DFT results

Compound & Symmetry & Method & Result \\
\hline
trigonal WNb$_2$S$_2$Te$_4$ & P3m1 & DFT-LDA & calculated bandgap 0.00 eV \\
rhombohedral RbBr$_3$ & R$\bar{3}$m & MACE-MPA-0 (machine-learned potential) & V/N 53.3 Å3/atom \\